{"formula": "fluorinated monoclinic HfO2(-111) surface at a F coverage of 18.3 nm⁻²", "case": "ligand transfer F* + AlH(CH3)2 → H* + AlF(CH3)2, which hands H to a top Hf atom (originally bonded to 5 F and 3 O), 1.31 nm² surface cell", "xc": "HSE06-D3(BJ)//r2SCAN+rVV10", "remark": "not checked against measurements; the starting site has a lower form; the surface is metastable, as it has a lower form", "adsorption energy before reaction (negative if bound) [eV]": -1.89}
{"formula": "CuAl", "sg": "C2/m", "case": "randomly placed Al vacancies, 3.0 per 100 lattice sites, or 6% of the Al sites", "xc": "DFT-PBEsol", "root-mean-square displacement of the atoms from their lattice sites [Å]": 0.07, "largest principal strain against the perfect crystal at equal volume (in any cell, uncertain by up to 2 points) [%]": 1.1}
{"formula": "H2O on the (10-11) surface of ruthenium", "xc": "optB88-vdW//rev-vdW-DF2", "remark": "the same calculation in rev-vdW-DF2 missed its lab check on binding energies", "harmonic free energy of adsorption at 10 Pa (200 °C) [eV]": 0.40, "harmonic free energy of adsorption at 10 Pa (300 °C) [eV]": 0.60, "harmonic free energy of adsorption at 10 Pa (400 °C) [eV]": 0.81}
{"formula": "YCoGa5", "sg": "No. 123", "case": "r2SCAN-relaxed structure", "xc": "r2SCAN + Boltzmann transport with a constant relaxation time", "remark": "this method missed its lab check on Hall coefficients for a constant mean free path; the mean Hall coefficient's sign depends on the scattering that is assumed", "ordinary weak-field Hall coefficient at 295 K (negative if electron-like) (field along a) [×10⁻¹⁰ m³/C]": 0.556, "ordinary weak-field Hall coefficient at 295 K (negative if electron-like) (field along c) [×10⁻¹⁰ m³/C]": -2.42, "ordinary weak-field Hall coefficient at 295 K (negative if electron-like) (averaged over directions) [×10⁻¹⁰ m³/C]": -0.438}
{"formula": "bare Mo(110) surface", "case": "surface Mo atom (bonded to H and 10 Mo; level with the adsorbate-free surface's top heavy atom; one of 3 alike) beside reacted HBr (split into Br (on Mo) and H (on Mo)), areal coverage of 0.89 per square nanometer", "xc": "r2SCAN on r2SCAN+rVV10 geometries", "remark": "other products may be lower", "Bader charge of Mo (ground state) [e]": 0.08, "Bader charge of Mo (with the core hole, counting its charge) [e]": -0.35}
{"formula": "reaction Ta(HN(CH3)2)(N(CH3)2)(NH2)* → Ta(N(CH3)2)(NH2)* + HN(CH3)2* on N-terminated ε-TaN(10-11)", "xc": "RPBE//rev-vdW-DF2", "remark": "this method puts whole depositions too far uphill", "reaction energy (each species adsorbed separately) [eV]": -0.75}
{"formula": "CH3C(CH2)NC adsorbed on Ni/Si-terminated NiSi(111) precovered with 13.0 Si per nm²", "case": "1.16 nm² cell", "xc": "rev-vdW-DF2", "remark": "the surface itself rearranges", "net Bader charge on the adsorbate [e]": -2.46, "work function change on adsorption [eV]": -0.26, "highest harmonic wavenumber of the adsorbate [cm-1]": 3047}
{"formula": "clean (100)-oriented TiN surface", "case": "reaction MoOF4 → MoF4* + O*, 1.16 nm² supercell", "xc": "optB88-vdW//r2SCAN+rVV10", "remark": "r2SCAN+rVV10 missed its lab check on barriers", "activation barrier (from the adsorbed state) [eV]": 1.96, "transition-state energy (relative to the separated reactants) [eV]": -2.51}
{"formula": "F⁻-induced Si–N bond scission in Si(OH)3-NHSiH3 (a cluster representing silicon nitride) in water", "case": "1 further explicit water, etchant at 1 mol/L, associative path", "xc": "ωB97M-V/SMD//B3LYP-D4", "remark": "this method missed its lab check; in ωB97M-V/SMD it lies below a neighboring minimum, so is no barrier from that side; with so few waters the separated reactants lie too high, so the etchant seems too reactive", "Gibbs energy of the second transition state relative to the separated reactants (H transfer, 25 °C) [kJ/mol]": 32.2, "Gibbs energy of the third transition state relative to the separated reactants (Si-N breaks and H transfer, 25 °C) [kJ/mol]": 28.7}
{"formula": "beta-trisilicon tetranitride", "sg": "No. 176", "case": "rhenium at the silicon position (ReSi), spin-polarized, total moment 1 μB at charge state +2 and 2 μB at charge state +1", "xc": "DFT-HSE06", "remark": "such barriers missed their lab check, and real ones can be far lower", "classical capture barrier from the configuration-coordinate curves (hole capture at charge +1) [eV]": 0.00, "Marcus capture barrier (hole capture at charge +1) [eV]": 0.00}
{"formula": "the reaction cyclo[CH2CH2CHCHCH]* → CpH* + H* on Co/Si-terminated CoSi(100)", "xc": "rev-vdW-DF2", "remark": "this method missed its lab check", "activation barrier from the adsorbed reactant [eV]": 0.93}
{"formula": "a free-standing (101) film of 6 cation layers cut from rutile (P42/mnm) SnO2", "case": "with 1 HCl taken up on each face per 27 Å² cell", "xc": "one-shot HSE06 on r2SCAN+rVV10 orbitals and geometries", "remark": "not checked against measurements; sensitive to the arrangement of H; a one-shot gap may be too wide; the k-mesh can miss a band edge", "electron affinity (from the bulk band edge, mean of both faces) [eV]": 6.27}
{"formula": "surface reaction WBr5* + SiI3* ⟶ WBr4* + SiBrI3* on the Si-terminated tetragonal WSi2(112) slab", "xc": "harmonic transition-state theory on optB88-vdW//rev-vdW-DF2", "remark": "the same calculation in rev-vdW-DF2 missed its lab check on barriers; the surface itself rearranges; an adsorbate has partly split; only an estimate, as no saddle converged", "log10 of the backward rate constant in s⁻¹ (300 °C, per site at unit coverages)": 1.6}
{"formula": "bare W(110)", "case": "reaction [C2H3O2]* + Hf(OiPr)4 → OiPr* + [C2H3O2]Hf(OiPr)3* (Hf(OiPr)4 = tetraisopropoxohafnium) at a full inhibitor layer of acetic acid (bound by AcOH → C2H3O2* + ½ H2; 7.4 per nm²), less one molecule per cell,, 1.48 nm² cell, gas at 10 Pa", "xc": "transition-state theory on r2SCAN+rVV10", "remark": "not checked against measurements; from a constrained structure, not a true saddle; the final products' energy is unknown; with estimated vibrations", "log10 of the net rate per site in s⁻¹, ignoring competing reactions (150 °C)": -47.4, "log10 of the net rate per site in s⁻¹, ignoring competing reactions (250 °C)": -39.5, "log10 of the net rate per site in s⁻¹, ignoring competing reactions (350 °C)": -34.0}
{"formula": "C2H6 adsorbed on hydroxylated anatase TiO2(001), with 4.7 terminal OH per nm²", "case": "coverage 0.78 per nm², intact", "xc": "rev-vdW-DF2//r2SCAN+rVV10", "remark": "not checked against measurements; the real surface's reconstruction is left out", "adsorption energy (negative if bound) [eV]": -0.21}
{"formula": "antiparallel bilayer PtS2 with eclipsed interfacial anions (AbC CbA stacking)", "case": "atomic planes listed from the bottom, A/B/C for anions and a/b/c for cations", "xc": "optB86b-vdW", "remark": "not checked against measurements; sensitive to the choice of valence shells", "energy relative to AbC AcB stacking [meV per unit cell]": 107.31, "interlayer spacing between the facing atomic planes [Å]": 3.656}
{"formula": "ligand-exchange equilibrium [Si(OH)4] + C2H4O3 ⇌ [Si(C2H2O3)(OH)2(H2O)] + H2O in water", "case": "ligand, in any protonation state: glycolate", "xc": "LC-ωPBE-D3(BJ)/SMD//B3LYP-D4 with no outer waters", "remark": "not checked against measurements, and ωB97M-V/SMD's mean absolute error on binding constants is 8.1 log units", "log10 of the equilibrium constant at 25 °C": -4.1}
{"formula": "orthorhombic (oIII, Pca2_1) Hf0.75Zr0.25O2 with 3.12% of its oxygen sites left vacant without charge compensation", "case": "fully relaxed, one Hf24Zr8O62 special quasirandom structure (SQS), single-domain, x_1 along the long axis and x_3 along P, with P referenced to fluorite", "xc": "DFT-PBEsol", "remark": "not checked against measurements", "piezoelectric constant e33 [C/m²]": -1.71, "piezoelectric constant e31 [C/m²]": -1.40, "piezoelectric constant e32 [C/m²]": -1.46, "piezoelectric constant e15 [C/m²]": -0.21, "piezoelectric constant e24 [C/m²]": 0.69}
{"formula": "transformation of HF plus GeHF2(SiH3) into GeHF3 plus SiH4 under aqueous conditions", "case": "1 molar in pure water, molecules treated as undissociated, explicit solvent omitted", "xc": "LC-ωPBE-D3(BJ)/SMD//B3LYP-D4", "remark": "checked against only a few measurements; the continuum hydrates HF too weakly", "Gibbs energy of reaction at 25 °C [kJ/mol]": -40.2}
{"formula": "monoclinic gallia", "case": "carbon–vacancy complex (CO–VO), O site (3 × Ga, 1.84–1.94 Å) + O site (4 × Ga, 1.87–2.07 Å), q = -2", "xc": "DFT-r2SCAN", "remark": "such values missed their lab check", "initial-state O 1s binding-energy shift from the perfect crystal (mean over 2 atoms 2.5 Å from the defect's centre) [eV]": -1.04, "initial-state O 1s binding-energy shift from the perfect crystal (one atom 2.6 Å from the defect's centre) [eV]": -0.79, "initial-state O 1s binding-energy shift from the perfect crystal (one atom 3.0 Å from the defect's centre) [eV]": -0.37, "initial-state O 1s binding-energy shift from the perfect crystal (one atom 3.2 Å from the defect's centre) [eV]": -1.12, "initial-state O 1s binding-energy shift from the perfect crystal (one atom 3.8 Å from the defect's centre, the lower in value of 2 sorts there) [eV]": -0.83, "initial-state O 1s binding-energy shift from the perfect crystal (one atom 3.8 Å from the defect's centre, the higher in value of 2 sorts there) [eV]": -0.64}
{"formula": "bare GaN(10-10)", "case": "O atom (bonded to C, and to Ga of the surface) of intact adsorbed acetic acid, coverage 1.01 per nm²", "xc": "r2SCAN on r2SCAN+rVV10 geometries", "remark": "at best metastable, as a reacted form is lower", "Bader charge of O (ground state) [e]": -1.18, "Bader charge of O (with the core hole, counting its charge) [e]": -0.69, "adsorbate's gain of Bader electrons with the core hole (which overstates the charge transfer)": 0.38}
{"formula": "a-InGaZnO (In:Ga:Zn = 1:3:2)", "case": "Zn atom (with a share of the trapped electrons; neighbours O at 1.92, 1.92 and 1.98 Å; nearest metal Ga at 2.51 Å; 4.36 Å from the defect) at an O vacancy holding one H (charge -1; as H on metal; the missing O was bonded to 2 In, 1 Ga and 1 Zn; nearest metals In at 2.0 Å, In at 2.2 Å, Ga at 2.2 Å, Zn at 2.3 Å and Ga at 3.5 Å)", "xc": "LAK on r2SCAN geometries", "remark": "such values missed their lab check; a learned potential made the glass; metals trap two of the electrons, and in HSE06 such forms are almost never as stable as charge +1", "quadrupole coupling C_Q of ⁶⁷Zn [MHz]": -13.0, "field-gradient asymmetry η": 0.12}
{"formula": "the gas-phase ion-pair formation e⁻ + HiPr-amd → CH3CHNHC(CH3)NCH(CH3)2⁺ + CH3⁻ + e⁻", "case": "parent molecule: N,N'-diisopropylacetamidine", "xc": "r2SCAN-D4//ωB97X-D3(BJ)", "remark": "not checked against measurements", "thermochemical threshold energy at 0 K [eV]": 8.88}
{"formula": "a-InGaZnO (In:Ga:Zn = 2:1:1)", "case": "11 O atoms (those within 4 Å of the defect) at an O vacancy (charge +2; the missing O was bonded to 3 In and 1 Zn; nearest metals Zn at 2.1 Å, In at 2.2 Å, In at 2.8 Å, In at 2.9 Å and Ga at 3.1 Å)", "xc": "DFT-r2SCAN", "remark": "not checked against measurements; a learned potential made the glass; includes a lasting rearrangement of the glass; without the cell's charged background, about 0.2 eV higher per unit of positive charge", "mean initial-state O 1s binding-energy shift (relative to the same atoms without the defect) [eV]": 0.13}
{"formula": "layered hexagonal Al0.67Sc0.33N, held flat, with Ge substituted on 18.8% of cation sites and 6.25% of cation sites left vacant for charge compensation", "case": "relaxed lattice parameters and positions (zero stress), one Al20Sc16Ge9N48 SQS, no configurational averaging", "xc": "r2SCAN+rVV10", "effective coordination number of N": 4.0, "mean bond length of N [Å]": 1.994}
{"formula": "low-density amorphous InGaZnO4 (5.24 g/cm³)", "case": "In atom (bonded to 6 O; 3.45 Å from the defect) at an O vacancy holding one H (charge -1; as H on metal; the missing O was bonded to 2 In and 2 Zn; nearest metals In at 1.7 Å, Zn at 1.8 Å, In at 2.1 Å, Zn at 2.3 Å and Ga at 3.4 Å)", "xc": "HSE06 on r2SCAN geometries", "remark": "such values missed their lab check, which had only other elements; a learned potential made the glass; it may ionize in a larger cell; metals trap two of the electrons, and in HSE06 such forms are almost never as stable as charge +1; the sign means little, as η is near 1", "quadrupole coupling C_Q of ¹¹⁵In [MHz]": 106}
{"formula": "Sb_Si at the (011) twin boundary in C54 TiSi2", "case": "on the Si site 2.0 Å from the boundary plane, 1 solute atom per 1.13 nm², a < b < c setting", "xc": "DFT-r2SCAN", "remark": "not checked against measurements", "segregation energy from a substitutional site in bulk TiSi2 (negative if bound) [eV]": -0.13}
{"formula": "aqueous-phase conversion of [SiF(OH)4]⁻ to [SiF2(OH)3]⁻ by HF with release of H2O", "xc": "r2SCAN-D4/SMD//B3LYP-D4 with 12 explicit outer waters", "remark": "not checked against measurements, and ωB97M-V/SMD's mean absolute error on binding constants is 1.8 log units", "log10 of the equilibrium constant at 25 °C": 4.9}
{"formula": "an isolated pair of neutral Re and Hg atoms", "case": "lowest electronic state found, spin-unrestricted", "xc": "scalar-relativistic r2SCAN", "net number of unpaired spins (1.6 Å apart)": 3, "net number of unpaired spins (1.8 Å apart)": 3, "net number of unpaired spins (2 Å apart)": 5, "net number of unpaired spins (2.2 Å apart)": 5, "net number of unpaired spins (2.4 Å apart)": 5, "net number of unpaired spins (2.6 Å apart)": 5}
{"formula": "gas-phase dissociation AlMe(tBu) → Al(tBu) + CH3", "xc": "PBE0-D3(BJ)//ωB97X-D3(BJ)", "remark": "not checked against measurements", "bond dissociation energy at 0 K [eV]": 1.99}
{"formula": "the reaction CHCHCHCHCO* → CCHCHCHCO* + H* on Rh(111)", "xc": "optB88-vdW//rev-vdW-DF2", "remark": "not checked against measurements", "reaction energy (each species adsorbed separately) [eV]": 0.09}
{"formula": "a-InGaZnO (In:Ga:Zn = 3:1:2)", "case": "O atom (bonded to 2 In and 1 Ga; 2.76 Å from the defect) at interstitial H (charge -1; as H on metal; nearest metals Zn at 1.7 Å, Zn at 1.7 Å, In at 3.0 Å, In at 3.2 Å and Ga at 3.3 Å)", "xc": "DFT-r2SCAN", "remark": "such values missed their lab check; a learned potential made the glass; the structure isn't a minimum in HSE06; usually not the lowest form at this charge; includes a lasting rearrangement of the glass", "quadrupole coupling C_Q of ¹⁷O [MHz]": 6.56, "field-gradient asymmetry η": 0.42}